Ra2GeO4 in C2/m | r2SCAN | bulk modulus: 68 GPa
orthorhombic ZrGe in Pnma, #62 | r2SCAN | bulk modulus: 132 GPa
orthorhombic CaN4 in Cmmm, #65 | r2SCAN | bulk modulus: 45 GPa
monoclinic TlScO2(OH)2 in Pm, #6 | r2SCAN+rVV10 | bulk modulus: 87 GPa
triclinic Ni6Au3Ga2 in P-1, #2 | r2SCAN | bulk modulus: 165 GPa
tetragonal Ba6CaNi2W3O18 in I4/m, #87 | r2SCAN | bulk modulus: 135 GPa
orthorhombic ZrIr in Pnma, #62 | r2SCAN | bulk modulus: 187 GPa
triclinic Pb5V3O13 in P-1, #2 | r2SCAN+U | bulk modulus: 59 GPa
trigonal CrOF in P-3, #147 | r2SCAN+U+rVV10 | bulk modulus: 68 GPa
triclinic BaCaH4 in P-1, #2 | r2SCAN | bulk modulus: 30 GPa
tetragonal Pd9Zn8Si2 in P4/mmm, #123 | r2SCAN | bulk modulus: 153 GPa
KGaGe4Se10 in I-4 | r2SCAN+rVV10 | bulk modulus: 14 GPa
orthorhombic CaAlCrO4 in Pnma, #62 | r2SCAN | bulk modulus: 201 GPa
tetragonal LiTa2Ru3 in P4/mmm, #123 | PBEsol | bulk modulus: 205 GPa
Mg3CdSc8Se16 in P-4m2 | r2SCAN+rVV10 | bulk modulus: 65 GPa
tetragonal Li3Zn4NbSe4S4 in P-4, #81 | r2SCAN | bulk modulus: 45 GPa
orthorhombic Cu2WO4 in Pbcn, #60 | r2SCAN | bulk modulus: 70 GPa
orthorhombic LuAsO3 in Pnma, #62 | r2SCAN | bulk modulus: 124 GPa
monoclinic Cs2Ti6O6N3 in P21/c, #14 | r2SCAN | bulk modulus: 129 GPa
rhombohedral TiW2C2 in R-3m, #166 | r2SCAN | bulk modulus: 313 GPa
orthorhombic Ca3GeSe2S2 in Cmc21, #36 | r2SCAN+rVV10 | bulk modulus: 50 GPa
monoclinic ScZr5C6 in C2/m, #12 | r2SCAN | bulk modulus: 217 GPa
orthorhombic Zr5W3Re4Si6 in Amm2, #38 | r2SCAN | bulk modulus: 226 GPa
monoclinic MgZr8Al2Pb4N4 in Pm, #6 | PBEsol | bulk modulus: 96 GPa
monoclinic KNa4Pt7Cu3 in C2/m, #12 | r2SCAN | bulk modulus: 109 GPa
Li2SrBr4 in P-1 | r2SCAN | bulk modulus: 14 GPa
monoclinic Pt4AgAu in C2/m, #12 | r2SCAN | bulk modulus: 200 GPa
Pd3Cu21Ag2Au10 in Pmmm | r2SCAN | bulk modulus: 158 GPa
orthorhombic Ta10Te5Se13 in Cmc21, #36 | r2SCAN+rVV10 | bulk modulus: 64 GPa
tetragonal Os5ZnAl7 in I4mm, #107 | r2SCAN | bulk modulus: 212 GPa
hexagonal W2Te3Se in P63/mmc, #194 | r2SCAN+rVV10 | bulk modulus: 42 GPa
LiInS2 in I41/amd | r2SCAN | bulk modulus: 53 GPa